Simulation summary

[r2SCAN+rVV10] C5H6O3 (space group P21/c): convex hull distance ΔE_hull = 239 meV per atom, cohesive energy = 4.81 eV/atom, crystallographic density D_x = 1.51 g/cc